With LAK on r2SCAN geometries, we obtain for a Ga atom (bonded to 4 O; to 5 O without the defect; 3.64 Å from the defect) at an O vacancy (charge +2; the missing O was bonded to 4 In; nearest metals In at 2.1 Å, In at 2.2 Å, In at 2.4 Å, In at 2.7 Å and In at 3.2 Å) in non-crystalline In-Ga oxide of metal composition In:Ga = 2:1 (remark: such values missed their lab check; a learned potential made the glass) a quadrupole coupling C_Q of ⁷¹Ga of 25.8 MHz.

With r2SCAN molecular dynamics, we obtain for a primary O recoil in HfO<sub>2</sub> (baddeleyite-type P2_1/c (a < b < c, β = 99°), 4-fold coordinated by Hf, 192 atoms, T = 0 K, PKA direction ~3° from a bond line, directed away from the bonded atom, 43° from the direction toward a bonded neighbour, 129° from c, passing 0.9 Å from the O atom 3.7 Å ahead, one run at E<sub>PKA</sub> = 35.7 eV) a potential energy over the perfect crystal's (at 312.52 fs) of 17.13 eV, a potential energy over the perfect crystal's (at 469.54 fs) of 13.70 eV, a potential energy over the perfect crystal's (at 702.04 fs) of 10.47 eV and a potential energy over the perfect crystal's (at 1054.53 fs) of 7.77 eV.

Calculations on an O atom (neighbours Zn at 1.88 Å (which has 4 O), Zn at 1.89 Å (4 O), Zn at 1.92 Å (3 O), Zn at 2.37 Å (4 O); 2.66 Å from the defect) at interstitial H (charge -1; as H on metal; nearest metals Zn at 1.7 Å, Zn at 1.7 Å, Zn at 3.1 Å, Zn at 3.1 Å and Zn at 3.3 Å) in amorphous InGaZnO_x (In/Ga/Zn molar ratio 1/3/6) with LAK ΔSCF on r2SCAN geometries (remark: not checked against measurements; a learned potential made the glass; usually not the lowest form at this charge; without the cell's charged background, about 0.2 eV higher per unit of positive charge) yield a core-level O 1s binding-energy shift (relative to its element's mean in the defect-free film) of -0.99 eV.

With LC-ωPBE-D3(BJ)/SMD//B3LYP-D4, we obtain for the aqueous reaction HF + Cd(OH)(SeH)(H2O)2 → CdF(OH)(H2O)2 + SeH2 (undissociated molecules at 1 mol/L in pure water, no explicit solvent) (remark: checked against only a few measurements; the continuum hydrates HF too weakly) a Gibbs energy of reaction at 25 °C of 37.8 kJ/mol.